Relaxed structures from a DFT study of these cases:
- an O vacancy with added 2 H near the interface of orthorhombic Hf0.5Zr0.5O2(100) on amorphous Al2O3
- an O vacancy near the interface of orthorhombic Hf0.5Zr0.5O2(100) on amorphous Al2O3

They can include metastable forms and reference structures, such as a clean host or a free molecule. Learned potentials proposed many of the starting structures, and made any amorphous part.

A periodic cell (Al54H2Hf25O180Zr25, charge +2), relaxed in r2SCAN:
286
Lattice="11.3069 0 0 0.0483 11.343 0 0 0 24.4208" pbc="T T T"
O 6.19 1.588 0.095
O 7.109 3.975 0.073
O 3.631 8.173 0.07
O 7.503 8.687 0.085
O 4.496 10.745 0.063
O 1.41 3.4 0.187
O 4.683 4.476 0.204
O 8.652 6.11 0.234
O 10.065 10.11 0.357
O 8.91 2.152 0.453
O 1.809 10.987 0.514
O 11.149 6.484 0.555
Zr 6.406 11.098 0.946
Zr 4.14 6.382 1.034
Zr 1.899 1.635 1.15
Zr 8.843 4.242 1.194
Zr 11.083 8.379 1.231
Hf 5.522 3.042 1.447
Hf 1.074 5.062 1.435
Hf 3.243 9.722 1.437
Hf 9.853 0.623 1.538
Hf 7.533 7.226 1.497
O 3.782 1.811 1.796
O 8.16 10.933 1.957
O 10.643 4.039 2.087
O 1.539 8.598 2.058
O 5.912 6.176 2.21
O 9.43 7.924 2.418
O 0.389 1.138 2.5
O 2.791 5.643 2.53
O 5.068 10.216 2.458
O 7.284 3.41 2.571
O 6.055 1.208 2.692
O 3.852 8.002 2.713
O 1.618 3.393 2.79
O 8.339 5.676 2.817
O 10.573 10.257 2.825
O 0.368 6.384 3.133
O 7.078 8.544 3.108
O 2.625 10.945 3.099
O 9.365 1.77 3.197
O 4.854 3.936 3.211
Zr 4.326 0.652 3.705
Zr 8.79 9.667 3.696
Zr 11.126 2.9 3.783
Zr 2.098 7.431 3.779
Zr 6.556 5.141 3.861
Hf 7.53 1.852 4.065
Hf 3.05 4.096 4.107
Hf 9.859 6.381 4.069
Hf 5.304 8.664 4.073
Hf 0.789 10.903 4.079
O 3.142 2.027 4.617
O 0.917 8.863 4.639
O 7.688 11.121 4.614
O 9.966 4.347 4.66
O 5.404 6.623 4.69
O 0.12 1.281 5.128
O 2.382 5.834 5.14
O 9.184 8.108 5.095
O 4.659 10.399 5.113
O 6.908 3.545 5.19
O 5.77 1.318 5.351
O 1.274 3.564 5.403
O 8.057 5.851 5.393
O 3.527 8.135 5.377
O 10.33 10.383 5.4
O 8.812 2.035 5.816
O 4.318 4.308 5.837
O 11.083 6.577 5.827
O 6.584 8.856 5.812
O 2.056 11.084 5.823
Zr 1.916 1.795 6.388
Zr 8.716 4.102 6.395
Zr 4.197 6.378 6.401
Zr 10.976 8.644 6.38
Zr 6.481 10.915 6.364
Hf 9.951 0.625 6.697
Hf 5.47 2.891 6.721
Hf 0.931 5.161 6.712
Hf 7.731 7.44 6.711
Hf 3.23 9.706 6.725
O 3.76 1.734 7.27
O 10.546 4.003 7.287
O 6.049 6.279 7.256
O 1.508 8.575 7.291
O 8.295 10.815 7.285
O 0.418 1.123 7.737
O 2.698 5.668 7.73
O 7.232 3.428 7.775
O 9.489 7.969 7.779
O 5.02 10.211 7.795
O 6.127 1.165 8
O 1.561 3.402 8.034
O 8.417 5.696 8.004
O 3.868 7.966 8.022
O 10.628 10.208 8.006
O 9.358 1.777 8.465
O 4.867 4.003 8.479
O 0.331 6.298 8.474
O 7.132 8.531 8.495
O 2.65 10.818 8.476
Zr 4.361 0.609 9
Zr 11.04 2.914 9.032
Zr 6.606 5.173 9.002
Zr 2.074 7.402 9.001
Zr 8.828 9.728 9.046
Hf 3.044 4.023 9.307
Hf 0.786 10.866 9.263
Hf 7.555 1.899 9.381
Hf 9.83 6.425 9.356
Hf 5.335 8.628 9.397
O 5.359 6.569 9.837
O 3.133 1.99 9.862
O 0.891 8.823 9.919
O 7.676 11.18 9.929
O 9.957 4.403 9.952
O 0.113 1.237 10.299
O 2.382 5.733 10.261
O 6.971 3.624 10.375
O 9.229 8.141 10.463
O 4.672 10.381 10.493
O 7.986 5.96 10.596
O 10.31 10.44 10.626
O 5.7 1.386 10.668
O 1.26 3.535 10.721
O 3.496 8.086 10.712
O 8.845 2.08 11.116
O 6.642 8.885 11.113
O 2.005 10.965 11.116
O 4.309 4.202 11.197
O 11.101 6.64 11.228
Zr 1.87 1.629 11.473
Zr 4.135 6.217 11.525
Zr 11.015 8.73 11.607
Zr 8.615 4.228 11.659
Zr 6.5 10.926 11.659
Hf 0.907 5.143 11.941
Hf 9.999 0.727 12.024
Hf 7.765 7.457 12.034
Hf 3.287 9.665 12.014
Hf 5.354 2.744 12.208
O 5.748 6.778 12.514
O 10.492 4.167 12.595
O 8.432 10.78 12.647
O 3.438 1.925 12.697
O 2.487 6.149 12.761
O 1.418 8.618 12.845
O 0.412 1.61 12.892
O 7.106 3.418 12.981
O 8.284 5.754 13.133
O 6.145 0.941 13.165
O 9.517 8.173 13.176
O 10.89 10.383 13.265
O 9.469 1.968 13.787
Al 11.017 2.978 13.836
O 1.463 3.909 13.756
O 2.671 10.673 13.769
O 3.822 8.189 13.87
O 7.042 8.225 13.95
Al 9.272 9.879 13.991
Al 2.889 2.818 14.132
Al 2.131 7.274 14.131
O 4.426 3.662 14.166
Al 5.463 7.456 14.214
Al 1.111 9.956 14.219
Al 7.954 2.651 14.299
O 0.336 6.357 14.424
H 7.306 8.878 14.626
Al 6.461 0.184 14.746
Al 10.177 7.348 14.716
Al 4.075 10.149 14.702
Al 7.715 5.59 14.806
O 5.94 5.792 14.848
O 7.909 10.367 15.192
Al 4.451 4.972 15.302
O 2.807 5.801 15.346
O 7.137 1.638 15.412
O 8.249 4.011 15.402
Al 1.051 4.935 15.367
O 1.491 8.464 15.357
O 10.174 9.025 15.425
O 2.261 2.167 15.546
O 10.967 3.736 15.479
O 8.893 6.623 15.651
O 0.768 10.98 15.678
O 5.068 11.329 15.7
O 5.326 7.91 16
H 4.595 8.531 16.229
O 3.456 9.716 16.349
Al 1.581 0.954 16.503
Al 9.584 3.771 16.58
Al 11.116 9.883 16.673
Al 2.257 8.623 16.959
Al 8.265 10.136 16.964
Al 7.421 1.871 17.102
O 4.425 4.822 17.064
O 1.183 5.176 17.202
O 9.161 2.188 17.277
Al 4.413 10.976 17.406
O 6.936 6.154 17.462
Al 8.724 6.761 17.541
O 7.891 8.498 17.461
O 9.854 10.762 17.477
Al 2.901 5.624 17.584
Al 6.203 7.883 17.596
O 7.344 0.18 17.663
O 2.755 0.459 17.742
O 9.61 5.061 17.729
O 0.449 1.348 17.804
O 6.519 3.1 17.79
Al 5.995 4.704 17.92
O 3.036 7.356 17.863
O 0.879 9.223 17.916
O 5.395 9.511 17.936
O 10.371 7.319 18.052
Al 10.092 1.053 18.335
Al 11.25 5.742 18.42
O 5.096 0.44 18.886
Al 1.666 1.017 19.143
Al 11.338 8.289 19.268
Al 6.875 0.136 19.365
O 3.118 5.372 19.404
O 1.028 6.843 19.448
O 5.642 7.539 19.378
Al 5.091 9.188 19.623
O 1.73 2.795 19.749
O 5.879 4.852 19.676
O 10.238 2.128 19.803
O 8.248 6.599 19.786
Al 2.746 7.181 19.826
O 8.874 0.192 19.873
O 10.851 4.757 19.927
O 3.351 9.009 19.952
O 0.557 11.135 19.995
O 9.88 8.852 20.197
O 8.138 3.693 20.325
Al 3.076 3.863 20.291
Al 6.517 6.341 20.275
O 6.43 10.109 20.346
O 2.823 0.436 20.399
Al 4.466 1.059 20.399
O 6.867 1.606 20.352
O 4.466 2.813 20.376
Al 0.141 3.188 20.425
Al 9.146 5.082 20.353
Al 6.286 3.328 20.542
Al 8.643 1.967 20.631
Al 10.268 10.572 20.648
Al 2.103 10.172 20.725
O 0.929 8.829 20.934
Al 8.976 7.667 21.248
O 3.049 7.115 21.774
O 9.265 5.964 21.857
O 4.991 0.315 21.95
O 2.521 4.279 21.965
O 6.383 6.246 22.017
O 7.75 8.688 22.011
O 0.236 2.759 22.14
Al 6.311 10.341 22.095
O 6.279 3.489 22.321
O 8.775 2.062 22.394
Al 0.294 8.121 22.418
O 5.294 8.88 22.448
O 2.786 10.092 22.404
O 10.317 10.589 22.389
O 0.472 6.362 22.481
Al 2.124 5.877 22.667
Al 3.598 8.54 22.759
Al 1.801 2.974 22.943
O 9.893 8.039 22.935
Al 3.644 0.136 23.1
Al 6.577 7.772 23.062
O 2.725 1.582 23.382
Al 10.206 2.474 23.423
Al 6.053 4.965 23.396
Al 8.835 9.596 23.403
O 7.439 10.883 23.363
Al 7.361 2.468 23.462
Al 10.115 5.999 23.451
O 0.828 8.964 23.83
Al 0.251 10.703 23.806
O 10.081 4.207 23.86
O 11.142 1.115 24.254
O 5.929 6.668 24.293
O 2.409 5.832 24.39

A periodic cell (Al54H2Hf25O180Zr25, charge +3, net moment 1 μB), relaxed in r2SCAN:
286
Lattice="11.3069 0 0 0.0483 11.343 0 0 0 24.4208" pbc="T T T"
O 6.187 1.583 0.094
O 7.106 3.97 0.076
O 3.631 8.171 0.07
O 7.494 8.691 0.085
O 4.499 10.737 0.058
O 1.405 3.397 0.193
O 4.68 4.474 0.204
O 8.647 6.109 0.232
O 8.906 2.148 0.449
O 10.064 10.109 0.353
O 1.809 10.984 0.513
O 11.145 6.483 0.557
Zr 6.406 11.092 0.943
Zr 4.139 6.38 1.034
Zr 1.898 1.63 1.151
Zr 8.84 4.242 1.191
Zr 11.082 8.38 1.229
Hf 5.52 3.038 1.443
Hf 1.07 5.061 1.436
Hf 3.242 9.72 1.433
Hf 9.852 0.621 1.532
Hf 7.53 7.226 1.492
O 3.781 1.806 1.796
O 8.161 10.93 1.957
O 10.639 4.039 2.088
O 1.538 8.597 2.058
O 5.909 6.177 2.21
O 9.429 7.922 2.416
O 0.387 1.135 2.498
O 2.789 5.641 2.533
O 5.066 10.214 2.455
O 7.282 3.409 2.568
O 6.056 1.204 2.688
O 3.851 7.999 2.71
O 1.616 3.39 2.789
O 8.337 5.675 2.814
O 10.576 10.251 2.817
O 0.367 6.383 3.133
O 7.077 8.544 3.105
O 2.624 10.946 3.095
O 9.364 1.768 3.193
O 4.852 3.933 3.208
Zr 4.325 0.651 3.695
Zr 8.79 9.667 3.685
Zr 11.122 2.899 3.776
Zr 2.098 7.429 3.771
Zr 6.554 5.139 3.853
Hf 7.528 1.852 4.054
Hf 3.049 4.095 4.101
Hf 9.856 6.383 4.059
Hf 5.303 8.664 4.064
Hf 0.787 10.903 4.068
O 3.142 2.027 4.616
O 0.921 8.864 4.64
O 7.689 11.121 4.611
O 9.966 4.349 4.657
O 5.403 6.623 4.687
O 0.121 1.28 5.123
O 2.381 5.834 5.14
O 9.185 8.108 5.093
O 4.658 10.398 5.107
O 6.908 3.544 5.183
O 5.768 1.318 5.346
O 1.271 3.566 5.4
O 8.054 5.853 5.388
O 3.525 8.134 5.373
O 10.327 10.384 5.388
O 8.815 2.039 5.808
O 4.317 4.31 5.834
O 11.082 6.579 5.826
O 6.585 8.857 5.807
O 2.053 11.085 5.819
Zr 6.483 10.914 6.349
Zr 1.915 1.796 6.374
Zr 8.719 4.103 6.378
Zr 4.197 6.377 6.389
Zr 10.979 8.645 6.363
Hf 9.954 0.629 6.679
Hf 5.471 2.892 6.705
Hf 0.932 5.164 6.7
Hf 7.734 7.443 6.697
Hf 3.227 9.706 6.709
O 3.758 1.744 7.269
O 10.546 4.012 7.283
O 6.049 6.292 7.254
O 1.507 8.572 7.294
O 8.3 10.818 7.278
O 0.415 1.127 7.732
O 2.696 5.667 7.729
O 7.232 3.432 7.759
O 9.493 7.971 7.779
O 5.017 10.212 7.779
O 6.129 1.167 7.997
O 1.561 3.4 8.028
O 8.422 5.701 8
O 3.866 7.962 8.016
O 10.638 10.206 7.989
O 9.362 1.787 8.452
O 4.873 4.011 8.476
O 0.332 6.297 8.481
O 7.137 8.542 8.49
O 2.65 10.825 8.47
Zr 4.359 0.614 8.979
Zr 11.032 2.927 9.016
Zr 6.615 5.176 8.982
Zr 2.069 7.402 8.989
Zr 8.844 9.725 9.017
Hf 0.783 10.882 9.243
Hf 3.045 4.022 9.283
Hf 7.56 1.916 9.357
Hf 9.827 6.428 9.351
Hf 5.328 8.63 9.362
O 5.377 6.574 9.838
O 3.15 1.999 9.868
O 0.906 8.835 9.93
O 7.705 11.194 9.911
O 9.95 4.412 9.953
O 0.112 1.251 10.291
O 7.002 3.638 10.347
O 2.4 5.726 10.263
O 9.229 8.148 10.47
O 4.673 10.383 10.455
O 7.986 5.972 10.603
O 10.316 10.448 10.61
O 5.729 1.388 10.676
O 1.258 3.553 10.714
O 3.502 8.083 10.702
O 8.855 2.09 11.106
O 6.633 8.885 11.105
O 1.992 10.991 11.108
O 4.333 4.176 11.211
O 11.115 6.654 11.232
Zr 1.86 1.662 11.455
Zr 4.16 6.196 11.493
Zr 8.61 4.221 11.648
Zr 11.011 8.738 11.592
Zr 6.545 10.903 11.588
Hf 0.929 5.164 11.938
Hf 3.245 9.675 11.948
Hf 10.01 0.74 12.004
Hf 7.754 7.454 12.034
Hf 5.317 2.7 12.223
O 5.711 6.814 12.547
O 10.494 4.193 12.589
O 8.447 10.8 12.637
O 3.414 1.923 12.712
O 2.522 6.215 12.753
O 0.415 1.629 12.886
O 1.43 8.633 12.854
O 7.094 3.327 12.966
O 8.229 5.749 13.138
O 6.017 0.745 13.186
O 9.488 8.178 13.185
O 10.899 10.392 13.246
O 1.472 3.945 13.739
O 9.477 1.972 13.792
Al 11.017 2.998 13.825
O 2.704 10.681 13.771
O 3.915 8.368 13.938
O 6.95 8.382 13.912
Al 9.287 9.894 13.98
Al 2.878 2.839 14.131
Al 2.101 7.277 14.139
O 4.425 3.66 14.18
Al 1.108 9.982 14.203
Al 7.969 2.653 14.31
Al 5.475 7.459 14.252
O 0.343 6.383 14.435
Al 10.172 7.363 14.72
H 7.313 8.896 14.654
Al 6.505 0.172 14.778
Al 7.716 5.579 14.826
O 5.947 5.797 14.862
Al 3.894 10.007 14.85
O 7.955 10.391 15.198
Al 4.445 4.981 15.308
O 2.818 5.838 15.308
O 7.086 1.663 15.405
O 8.26 4.006 15.405
Al 1.064 4.944 15.369
O 1.538 8.489 15.358
O 10.213 9.039 15.41
O 2.234 2.216 15.547
O 10.978 3.75 15.468
O 8.878 6.644 15.643
O 5.111 11.068 15.624
O 0.787 11.001 15.67
O 5.315 7.873 16.052
H 4.589 8.468 16.327
Al 1.585 0.987 16.506
O 3.383 9.714 16.504
Al 9.603 3.761 16.577
Al 11.126 9.915 16.67
Al 2.209 8.569 17.017
Al 8.276 10.136 16.977
Al 7.425 1.877 17.102
O 4.417 4.823 17.069
O 1.202 5.174 17.201
O 9.166 2.178 17.26
Al 4.416 10.946 17.448
O 6.947 6.144 17.468
O 7.902 8.496 17.459
O 9.857 10.772 17.473
O 7.335 0.181 17.645
Al 2.907 5.598 17.647
Al 8.73 6.75 17.553
Al 6.222 7.873 17.633
O 2.788 0.525 17.726
O 9.625 5.056 17.711
O 0.449 1.346 17.808
O 6.517 3.103 17.776
Al 5.993 4.702 17.926
O 3.037 7.328 17.893
O 0.845 9.219 17.927
O 5.41 9.497 17.968
O 10.372 7.307 18.054
Al 10.093 1.053 18.345
Al 11.252 5.734 18.422
O 5.111 0.447 18.878
Al 1.678 1.023 19.142
Al 11.322 8.279 19.28
Al 6.885 0.133 19.363
O 3.117 5.361 19.444
O 1.025 6.838 19.449
O 5.657 7.524 19.397
O 5.877 4.843 19.679
Al 5.099 9.166 19.659
O 10.235 2.133 19.802
O 1.731 2.792 19.759
O 8.256 6.59 19.783
O 8.878 0.193 19.855
O 10.85 4.753 19.925
Al 2.736 7.175 19.862
O 3.352 8.999 19.96
O 0.562 11.138 19.994
O 9.87 8.854 20.196
O 6.87 1.604 20.346
O 8.136 3.694 20.327
Al 3.078 3.848 20.321
Al 6.528 6.321 20.287
O 2.836 0.42 20.381
Al 4.476 1.051 20.398
O 4.47 2.803 20.384
Al 0.141 3.186 20.43
Al 9.15 5.078 20.367
O 6.435 10.114 20.351
Al 8.642 1.97 20.633
Al 6.285 3.323 20.552
Al 10.27 10.572 20.647
Al 2.101 10.169 20.726
O 0.924 8.823 20.931
Al 8.975 7.667 21.255
O 3.04 7.112 21.785
O 9.262 5.964 21.863
O 4.991 0.311 21.95
O 2.52 4.273 21.982
O 6.388 6.237 22.024
O 7.745 8.685 22.012
O 0.233 2.756 22.143
Al 6.312 10.341 22.099
O 6.279 3.482 22.326
O 8.774 2.058 22.393
Al 0.294 8.117 22.421
O 5.288 8.874 22.429
O 2.781 10.094 22.404
O 10.318 10.592 22.386
O 0.468 6.359 22.482
Al 2.118 5.871 22.679
Al 3.593 8.543 22.763
O 9.892 8.041 22.933
Al 1.794 2.968 22.953
Al 3.644 0.135 23.101
Al 6.572 7.77 23.062
O 2.722 1.579 23.383
Al 10.203 2.471 23.424
Al 6.052 4.96 23.4
Al 8.834 9.596 23.404
O 7.441 10.885 23.362
Al 7.362 2.461 23.466
Al 10.114 5.996 23.456
O 0.829 8.962 23.83
Al 0.252 10.702 23.803
O 10.079 4.204 23.86
O 11.142 1.113 24.253
O 5.925 6.668 24.294
O 2.404 5.831 24.398

A periodic cell (Al54H2Hf25O180Zr25, charge +4), relaxed in r2SCAN:
286
Lattice="11.3069 0 0 0.0483 11.343 0 0 0 24.4208" pbc="T T T"
O 6.214 1.554 0.103
O 7.098 3.943 0.087
O 8.604 6.129 0.134
O 3.614 8.169 0.103
O 7.457 8.733 0.131
O 4.488 10.742 0.093
O 1.383 3.399 0.167
O 4.682 4.46 0.223
O 8.936 2.161 0.436
O 10.067 10.089 0.356
O 11.113 6.444 0.504
O 1.811 10.978 0.518
Zr 6.43 11.042 0.912
Zr 4.132 6.366 1.037
Zr 1.906 1.638 1.132
Zr 8.863 4.265 1.121
Zr 11.087 8.327 1.2
Hf 5.541 3.009 1.445
Hf 1.063 5.059 1.4
Hf 9.863 0.615 1.521
Hf 7.525 7.214 1.482
Hf 3.24 9.714 1.45
O 3.784 1.792 1.812
O 1.536 8.575 2.049
O 8.17 10.935 1.964
O 10.64 4.01 2.057
O 5.913 6.171 2.232
O 9.433 7.914 2.4
O 0.401 1.125 2.49
O 2.786 5.621 2.519
O 5.077 10.192 2.475
O 7.307 3.395 2.575
O 6.065 1.193 2.703
O 3.854 7.978 2.719
O 1.626 3.373 2.772
O 8.361 5.662 2.769
O 10.584 10.252 2.816
O 0.363 6.375 3.095
O 7.089 8.527 3.108
O 2.636 10.921 3.121
O 9.38 1.74 3.204
O 4.873 3.917 3.216
Zr 4.343 0.629 3.691
Zr 8.799 9.659 3.662
Zr 11.133 2.883 3.752
Zr 6.583 5.11 3.83
Zr 2.102 7.409 3.753
Hf 9.863 6.368 4.033
Hf 7.542 1.835 4.051
Hf 3.063 4.07 4.083
Hf 5.311 8.646 4.056
Hf 0.792 10.893 4.056
O 3.162 2.004 4.63
O 0.929 8.853 4.625
O 7.695 11.1 4.619
O 9.988 4.333 4.657
O 5.434 6.601 4.7
O 0.142 1.268 5.13
O 2.406 5.809 5.121
O 9.2 8.089 5.077
O 4.676 10.381 5.13
O 6.923 3.526 5.21
O 5.79 1.296 5.378
O 1.285 3.543 5.386
O 8.075 5.828 5.363
O 3.529 8.121 5.359
O 10.335 10.373 5.382
O 8.834 2.021 5.823
O 11.114 6.561 5.795
O 6.594 8.838 5.811
O 2.063 11.065 5.845
O 4.32 4.264 5.852
Zr 11 8.628 6.321
Zr 6.508 10.889 6.346
Zr 1.951 1.778 6.362
Zr 8.738 4.08 6.369
Zr 4.219 6.35 6.36
Hf 9.986 0.615 6.667
Hf 5.495 2.868 6.727
Hf 0.946 5.136 6.67
Hf 7.748 7.412 6.664
Hf 3.261 9.691 6.694
O 3.785 1.688 7.314
O 10.567 3.984 7.306
O 6.074 6.251 7.26
O 1.525 8.575 7.277
O 8.33 10.805 7.274
O 2.708 5.646 7.707
O 9.517 7.942 7.747
O 0.447 1.103 7.751
O 7.272 3.399 7.812
O 5.046 10.191 7.823
O 1.612 3.361 8.015
O 8.442 5.663 7.981
O 3.898 7.934 7.959
O 10.687 10.177 7.97
O 6.147 1.15 8.069
O 0.349 6.279 8.444
O 9.399 1.752 8.481
O 4.906 3.995 8.488
O 7.165 8.506 8.46
O 2.69 10.79 8.535
Zr 2.075 7.404 8.924
Zr 4.376 0.578 9.017
Zr 11.095 2.864 8.999
Zr 6.619 5.165 8.985
Zr 8.905 9.683 8.957
Hf 3.069 4.062 9.266
Hf 9.848 6.397 9.31
Hf 5.361 8.588 9.313
Hf 0.798 10.854 9.26
Hf 7.605 1.888 9.385
O 5.376 6.57 9.83
O 7.76 11.158 9.883
O 3.298 2.028 9.954
O 10.099 4.373 10.039
O 0.941 8.845 9.958
O 2.403 5.757 10.224
O 0.191 1.215 10.343
O 6.933 3.584 10.438
O 9.232 8.119 10.418
O 8.082 5.827 10.557
O 3.463 8.074 10.559
O 4.728 10.32 10.626
O 10.28 10.455 10.583
O 1.338 3.5 10.663
O 5.842 1.292 10.827
O 6.687 8.836 11.045
O 11.094 6.671 11.145
O 8.921 2.031 11.152
O 4.311 4.315 11.179
O 2.044 10.975 11.19
Zr 1.923 1.653 11.47
Zr 6.741 10.775 11.532
Zr 4.117 6.342 11.563
Zr 10.977 8.777 11.603
Zr 8.707 4.111 11.676
Hf 0.84 5.155 11.733
Hf 3.205 9.535 11.905
Hf 5.377 2.899 12.002
Hf 7.84 7.329 11.954
Hf 10.123 0.677 12.153
O 5.935 6.608 12.388
O 3.566 1.923 12.714
O 10.62 4.186 12.693
O 2.359 5.952 12.735
O 8.462 10.751 12.742
O 1.483 8.536 12.832
O 0.503 1.697 12.946
O 7.116 3.158 12.968
O 8.316 5.628 13.139
O 9.575 8.046 13.126
O 11.15 10.374 13.051
O 3.975 7.916 13.229
H 4.778 0.4 13.323
O 5.696 0.071 13.358
O 7.192 8.404 13.693
O 3.043 10.447 13.85
O 9.529 1.99 13.878
Al 11.059 3.023 14.009
Al 5.635 7.565 13.969
Al 2.184 7.152 14.078
Al 8.639 9.469 14.062
Al 1.238 9.904 14.114
Al 3.017 2.789 14.191
O 4.479 3.721 14.204
O 1.517 3.717 14.273
Al 7.971 2.602 14.377
H 2.821 0.618 14.587
O 0.403 6.502 14.619
Al 10.137 7.299 14.74
Al 7.704 5.584 14.804
O 5.956 5.988 14.854
Al 6.337 0.062 15.039
O 2.606 1.377 15.188
Al 4.475 5.094 15.27
O 2.851 5.878 15.296
O 2.124 8.528 15.281
O 10.066 8.998 15.332
Al 3.868 9.697 15.324
O 7.772 10.389 15.335
O 6.981 1.619 15.397
O 8.105 3.995 15.446
Al 1.018 5.012 15.488
O 5.141 8.424 15.503
O 10.802 3.947 15.63
O 0.772 10.862 15.562
O 8.861 6.575 15.715
O 4.928 11.125 15.882
Al 10.957 9.934 16.54
Al 1.784 0.569 16.602
Al 9.382 3.905 16.724
O 2.962 10.166 16.838
O 4.398 4.8 17.009
Al 8.181 10.204 17.047
Al 7.353 1.908 17.123
Al 6.032 8.079 17.075
Al 2.188 8.612 17.119
O 9.105 2.212 17.266
O 1.258 5.24 17.269
O 6.587 6.392 17.44
O 7.786 8.546 17.379
O 9.778 10.83 17.418
Al 2.983 5.665 17.624
Al 4.351 11.096 17.626
O 7.218 0.226 17.716
O 0.51 1.197 17.692
Al 8.504 6.827 17.74
O 6.446 3.154 17.758
O 3.198 7.393 17.79
O 0.624 9.099 17.754
O 2.951 0.984 17.878
Al 5.938 4.771 17.926
O 5.26 9.415 17.917
O 8.949 5.029 17.997
Al 10.127 1.085 18.283
O 10.303 7.106 18.273
Al 0.239 5.86 18.613
O 5.078 0.253 19.121
Al 1.678 1.175 19.178
Al 11.297 8.322 19.311
O 3.151 5.39 19.401
O 1.248 7.048 19.434
Al 6.928 0.116 19.479
Al 5.022 9.252 19.645
O 10.256 2.169 19.733
O 1.69 2.912 19.724
O 5.876 4.883 19.678
O 7.97 6.789 19.707
O 10.862 4.774 19.796
O 3.221 9.226 19.848
O 8.874 0.22 19.865
Al 3.085 7.275 19.855
O 5.015 7.5 19.877
O 0.537 11.206 19.936
Al 9.049 5.144 19.979
O 9.784 8.914 20.119
O 8.134 3.709 20.323
Al 3.088 3.893 20.294
Al 6.295 6.425 20.341
O 6.503 9.997 20.343
O 6.869 1.628 20.358
O 4.473 2.832 20.378
Al 0.109 3.247 20.431
O 2.744 0.572 20.514
Al 4.426 1.089 20.51
Al 8.655 2.008 20.608
Al 6.304 3.358 20.552
Al 10.28 10.587 20.649
Al 2.038 10.267 20.748
O 0.784 8.963 20.946
Al 8.886 7.704 21.152
O 9.302 6.006 21.574
O 3.015 7.196 21.803
O 5.007 0.273 21.979
O 2.531 4.306 21.962
O 0.246 2.767 22.121
O 6.386 6.226 22.078
O 7.723 8.69 22.063
Al 6.337 10.283 22.099
O 6.276 3.474 22.333
O 8.785 2.043 22.372
O 0.457 6.362 22.419
Al 0.265 8.121 22.401
O 2.761 10.115 22.415
O 10.295 10.589 22.392
O 5.278 8.892 22.522
Al 2.114 5.912 22.648
Al 3.576 8.575 22.809
Al 1.815 2.986 22.931
O 9.863 8.006 22.898
Al 3.644 0.134 23.128
Al 6.554 7.765 23.106
Al 10.053 6.007 23.288
O 2.752 1.605 23.4
Al 7.369 2.441 23.448
Al 10.21 2.468 23.397
Al 6.053 4.947 23.417
Al 8.841 9.591 23.401
O 7.454 10.889 23.355
O 10.031 4.224 23.764
O 0.818 8.943 23.817
Al 0.251 10.688 23.805
O 11.151 1.105 24.235
O 5.918 6.668 24.338
O 2.399 5.837 24.373
